Calculated properties

| formula | space group | system | method | remark | result | lab value |
|---|---|---|---|---|---|---|
| Mo3CoBC2 | Cmcm | - | PBE | - | largest local magnetic moment (spin contribution) 0.000 Bohr magnetons | - |
| tetragonal FeF2 | #136 | +2% axial strain in the [110] direction | PBEsol | not the ground state | magnetization M 1.33 Bohr magnetons per atom | FeF2 (amorphous): saturation moment per atom = 1.3 μB (film, approximate; saturated at high field, below 21 K, magnetization) |